- monoclinic Hf4N5 [C2/m]: DFT-r2SCAN magnetization M 0.00 μB/atom